First-principles data

r²SCAN-D4/SMD//B3LYP-D4 with 12 explicit outer waters predicts that the aqueous equilibrium [Ce(C6H6O7)(H2O)6]⁺ ⇌ [Ce(C6H5O7)(H2O)6] + H⁺ (ligand, in any protonation state: citrate) (remark: the same calculation in ωB97M-V/SMD missed its lab check; the method's mean absolute error on like measurements is 2.6 log units; Ce's f orbital was held fixed, which can move it by several kJ/mol) has an acid ionization constant (pK_a) at 25 °C of 1.2.
DFT (r2SCAN) gives S on an interfacial Si site (coincidence interface, Si-terminated NiSi₂(111) / Ta-terminated WC-type TaN(0001)) (1 solute per 0.88 nm², 7:12 surface unit cell match, twist angle 10.9°, TaN strain -1% and -1%) (remark: this method missed its lab check; an idealized interface, with no sites tried inside the TaN; the host has moments that may be an artifact; the conductor would break within itself first) a change in ideal work of separation per segregant atom, Rice-Wang thermodynamic model, segregant on the TaN fracture surface (negative if embrittling) of -3.35 eV and a change in work of separation per unit area, solute on the TaN fracture surface of -0.61 J m-2.
DFT (r2SCAN) predicts that a Ga atom (bonded to 4 O; 3.20 Å from the defect) at an O vacancy (charge +2; the missing O was bonded to 3 Ga; nearest metals Ga at 2.1 Å, Ga at 2.5 Å, Ga at 2.8 Å, Ga at 3.1 Å and Ga at 3.2 Å) in amorphous indium-gallium oxide (1:5 In:Ga) (remark: such values missed their lab check; a learned potential made the glass) has a C_Q (e²qQ/h) of ⁷¹Ga of 20.7 MHz and an electric field gradient asymmetry parameter of 0.12.
harmonic transition-state theory on r²SCAN+rVV10//rev-vdW-DF2 gives the reaction Mo(PhEt)2* → Mo(PhEt)* + PhEt* on Mo(321) precovered with 0.6 PhEt per nm² (1.67 nm² cell, PhEt: ethylbenzene) (remark: the same calculation in rev-vdW-DF2 missed its lab check on clean surfaces' barriers; an adsorbate's ring lies on the surface, and has nearly left its metal; may be too fast, as any rise to the separated fragments isn't counted) a log10 of the forward rate coefficient in s⁻¹ at 200 °C of 8.0, a log10 of the forward rate coefficient in s⁻¹ at 300 °C of 8.9 and a log10 of the forward rate coefficient in s⁻¹ at 400 °C of 9.6.
PBEsol on r²SCAN geometries predicts that Sb dissolved in hafnium carbide [Fm3̄m, No. 225] (chemical potentials bounded by the elemental phases or spontaneous vacancy formation, competing compounds not considered) (remark: not checked against measurements) has an equilibrium activation energy for diffusion by the interstitial mechanism, relative to its most stable site (Hf-rich limit) of 9.40 eV and an equilibrium activation energy for diffusion by the interstitial mechanism, relative to its most stable site (C-rich limit) of 9.45 eV.
transition-state theory on r²SCAN+rVV10 gives the reaction CH3* + H* → CH2* + H2(g) (elimination from an adsorbed fragment; the group's H leaves with the other site's H) at two neighbouring top atoms (In-CH3 and In-H) on otherwise H-covered InN(0001) (H on three top atoms in four, 1.30 nm² cell) (remark: not checked against measurements) a log10 of the rate coefficient for crossing the barrier, in s⁻¹, at 400 °C of -4.0, a log10 of the rate coefficient for crossing the barrier, in s⁻¹, at 550 °C of -1.2 and a log10 of the rate coefficient for crossing the barrier, in s⁻¹, at 700 °C of 0.7.
DFT (PBEsol) predicts that the band of the Mo-O stretch of O bonded to two Ga and Mo (mixed with the Ga-O stretch of O bonded to two Ga and Mo; skeletal bend at Ga bonded to five O; one mode per cell) at the reacting site after the step MoO2Cl2 → MoO2Cl* + Cl* on bare β-Ga2O3(010) (1.4 nm² cell) (remark: such values missed their lab check in r2SCAN+rVV10; other bonds also changed, which the equation doesn't show; the product may have lower forms) has a harmonic frequency ω of 651 cm^-1.
hybrid DFT (HSE06) gives Ge on La's site in hexagonal La2O3 [P-3m1] (charge -2, spin 1/2, about C1 symmetry, nucleus: O with 5 La at 2.39 to 2.81 Å, 3.43 Å from the atom with the most spin) (remark: this charge is never the stable one) an oxygen-17 hyperfine interaction tensor eigenvalue closest to zero of -7.14 MHz, an intermediate-magnitude principal value of the ¹⁷O hyperfine tensor of -7.24 MHz, a largest-magnitude principal value of the ¹⁷O hyperfine tensor of -14.2 MHz and a core correction A1c to the ¹⁷O Fermi-contact hyperfine coupling of 1.86 MHz.
DFT (r2SCAN) predicts that niobium disilicide [P6₂22, No. 180] (C40, tension ∥ [0001], all other σij = 0) (remark: past the first instability in r2SCAN) has a σ_true (tension, ε = 17.5%) of 36.4 GPa, a σ_true (tension, ε = 20%) of 36.8 GPa and a σ_true (tension, ε = 22.5%) of 36.0 GPa.
DFT (r2SCAN) gives polar orthorhombic (Pca21) Hf₀.₅Zr₀.₅O₂ with Mg on 6.25% of the cation sites and compensating vacancies on 3.12% of the O sites (+2% biaxially strained (111) film, disorder represented by a single Hf₁₅Zr₁₅Mg₂O₆₂ SQS, concerted polarization flip, polar and spacer layers exchanging roles) (remark: the same calculation in r2SCAN+rVV10 missed its lab check; real films switch at far lower fields) a forward-switching intrinsic Ec, from the steepest gradient of the energy–polarization path of 12.2 MV/cm and an ideal coercive field from the steepest point of the switching energy profile, backward of 6.2 MV/cm.
RPBE on rescaled r²SCAN geometries gives brittle cleavage along a (0001) sheet of Mo solutes occupying Ru lattice sites in ruthenium [P6₃/mmc, No. 194] (3.95 Mo atoms/nm² (1 per 4 primitive surface cells), charge-neutral supercell, cleaved between atomic layers 2.13 Å apart) (remark: the same calculation in r2SCAN missed its lab check) a change in relaxed work of separation per Mo atom (bulk-to-surface segregation energy, negative if embrittling) of 0.09 eV and a relative shift of the relaxed separation work from the pure-crystal value of 1.1 %.
DFT (r2SCAN) predicts that an O atom (bonded to 2 In, 1 Ga and 1 Zn; 3.21 Å from the defect) at interstitial H (charge -1; as H on metal; nearest metals In at 1.7 Å, In at 3.0 Å, Ga at 3.1 Å, Ga at 3.3 Å and Ga at 3.6 Å) in In-Ga-Zn oxide (amorphous, 2:3:1 metal atomic ratio) (remark: such values missed their lab check; a learned potential made the glass; usually not the lowest form at this charge) has a nuclear quadrupole coupling constant C_Q of ¹⁷O of -2.50 MHz and an electric field gradient asymmetry parameter of 0.17.
RPBE on r²SCAN+rVV10 geometries predicts that Sr adatom on freestanding 1H-MoS₂ (monolayer) with a triple S-column vacancy around one ring (remark: the same calculation in r2SCAN+rVV10 missed its lab check) has a saddle-point energy for passing through, measured from the free-atom limit of 1.13 eV and a relative energy of the pass-through transition state (zero: adatom on pristine sheet) of 1.83 eV.
r²SCAN ΔSCF predicts that a Zn atom (with a share of the trapped electrons; neighbours O at 1.92, 1.99 and 2.04 Å; nearest metal Zn at 2.51 Å; 1.68 Å from the defect) at an O vacancy (charge 0; the missing O was bonded to 1 In, 1 Ga and 2 Zn; nearest metals Zn at 1.7 Å, In at 1.7 Å, Zn at 1.8 Å, Ga at 2.4 Å and Ga at 3.6 Å) in In-Ga-Zn oxide (amorphous, 1:4:1 metal atomic ratio) (remark: not checked against measurements; a learned potential made the glass) has a Zn 2p XPS binding energy shift vs. the mean over Zn atoms in the defect-free film of 0.07 eV.
rev-vdW-DF2 gives TaH2Cp2 adsorbed on N-terminated ε-TaN(10-11) (remark: an adsorbate's ring lies on the surface, and has nearly left its metal) a q_ads (Bader) of -0.72 e, a ΔΦ_ads at an area of 1.96 nm² per adsorbate of -0.63 eV and a highest adsorbate normal-mode frequency (harmonic approximation) of 3163 cm^-1.
DFT (r2SCAN) gives In_i near the a-Al₂O₃/a-InGa₃Zn₂O₈ interface (5.7 Å into the amorphous InGa3Zn2O8 from interface 2, bonded to 6 O at charge +3, bonded to 1 In + 3 O at charge +1, Fermi level at the VBM of amorphous InGa3Zn2O8, against tetragonal In) (remark: one site in one model; not checked against measurements) a ΔHf (q = +1) of -1.38 eV.